Simulation summary

Calculations on BaRhZn in P4/nmm with DFT (r2SCAN) yield an atomic volume of 29 Å³/atom.

With GW (G0W0@HSE06), we obtain for Ag2CdGeSe3Te in Cm a calculated smallest direct band-gap energy Eg,dir of 1.05 eV, a calculated band gap in the presence of spin-orbit coupling of 1.01 eV and a calculated minimum vertical band gap in the presence of SOC of 1.01 eV.

Calculations on CaPdSeO6 in P312 with DFT (r2SCAN) yield an electron-polaron mass m_pol of 7.1 m_e and a polaron effective mass mp* (holes) of 13 m_e.

Calculations on Fe6Ge6Zn in P6/mmm with r2SCAN+SOC yield an orbital moment μL of Fe for spins parallel to the c axis of 0.054 Bohr magnetons and a μ_orb of Fe (spins ∥ a) of 0.055 Bohr magnetons.

With DFT (r2SCAN), we obtain for C2CaO6Sr in Pmc21 (at 300 K) a four-phonon percentage of the total scattering rate of heat-carrying phonons of 10 and a percentage contribution of tunneling to thermal conductivity of 21.

Calculations on AgAlO8Si3 in P-1 (at 300 K) with DFT (r2SCAN) yield a four-phonon percentage of the total scattering rate of heat-carrying phonons of 13 and a percentage contribution of tunneling to thermal conductivity of 36.

Calculations on Li3IrF7 in Cm with DFT (r2SCAN) yield a magnitude of the spin contribution to the iridium magnetic moment in the presence of SOC of 0.09 Bohr magnetons and a total ms (with SOC) of 0.18 μB per formula unit.

With r2SCAN+SOC, we obtain for MnNa2Te2 in Ibam an orbital moment per Mn atom for M ∥ [−0.12 1 0] of 0.039 Bohr magnetons and an orbital moment per Mn atom for M ∥ [1 0.04 0] of 0.036 Bohr magnetons.

Calculations on Cr2RhRu in Cm with DFT (r2SCAN) yield a Curie temp. of 791 K.

Calculations on Ni3Mn2V(PO4)6 in P1 with r2SCAN+U yield an atomic volume of 12 Å³/atom.

With DFT (r2SCAN), we obtain for La3Ni6Rh2Pt in R-3m an electric field gradient (EFG) Vzz at platinum nuclei of -39.4 ×10²¹ V/m² and an asymmetry parameter η of the Pt EFG tensor of 0.00.

Calculations on V on Al's site in AlV3O9 in C2/c (in the growth that favours it most) with r2SCAN with HSE06 band edges (remark: further charges may be stable) yield a formation energy for EF in the middle of the band gap of -0.52 eV.

Calculations on the 193Ir Mössbauer spectrum of Ag2BaBr8Ir in P-1 with r2SCAN+rVV10 yield a quadrupole splitting ΔEQ of Ir of -1.19 mm/s, an electric field gradient (EFG) Vzz at iridium nuclei of -7.32 ×10²¹ V/m² and an asymmetry parameter η of the Ir EFG tensor of 0.56.

Calculations on AuTi3S6 in R-3 with DFT (r2SCAN) yield an electric field gradient (EFG) Vzz at gold nuclei of -2.76 ×10²¹ V/m², an asymmetry parameter η of the Au EFG tensor of 0.00, an absolute value of the nuclear quadrupole coupling constant of gold of 36.4 MHz and a highest pure quadrupole resonance frequency of gold of 18.2 MHz.

With DFT (r2SCAN), we obtain for AuGeLa4 in Pnma an electric field gradient (EFG) Vzz at gold nuclei of 15.0 ×10²¹ V/m², an asymmetry parameter η of the Au EFG tensor of 0.12, an absolute value of the nuclear quadrupole coupling constant of gold of 198 MHz and a highest pure quadrupole resonance frequency of gold of 99.2 MHz.

Calculations on As vacancy in MgZnSn2As4 in I-4 with hybrid DFT (HSE06) yield an ε(0/+) − Ev of 0.35 eV, an Ec − ε(0/+) of 0.62 eV, an ε(-/0) − Ev of 0.58 eV and an Ec − ε(-/0) of 0.40 eV.

With DFT (r2SCAN), we obtain for AsPt2Y5 in I4/mcm an electron population outside the atomic regions per formula unit of 0.20.

With r2SCAN+SOC, we obtain for CoGeZr in P4/nmm a μ_orb of Zr (spins ∥ a) of -0.009 Bohr magnetons.

Calculations on holes in CaGaGe in P63/mmc with HSE06+SOC yield a Seebeck coefficient at room temperature and a carrier concentration of 1e+21 cm⁻³ of -6 uV/K.

With DFT (r2SCAN), we obtain for Ca2CuIr in P4/mmm an electric field gradient (EFG) Vzz at iridium nuclei of 13.4 ×10²¹ V/m² and an asymmetry parameter η of the Ir EFG tensor of 0.00.

With hybrid DFT (HSE06), we obtain for amorphous AsSbTeSe (atomic ratio As:Sb:Te:Se = 11:13:18.2:57.8) (remark: a learned potential made the glass; the network and its density may be an artifact of the potential) a calculated bandgap energy with band tails omitted of 1.765 eV.

With DFT (r2SCAN), we obtain for IrMgRh14 in P4/mmm an absolute value of the nuclear quadrupole coupling constant of iridium of 40.3 MHz and a highest pure quadrupole resonance frequency of iridium of 20.2 MHz.

Calculations on Au4In2Sn3Zn in P3m1 with DFT (r2SCAN) yield a universal anisotropy index A^U of 0.88.

Calculations on ZnSnSb2(101) on AgAlTe2(101), fit 2 with r2SCAN+rVV10 yield an interfacial dipole shift of -0.58 eV.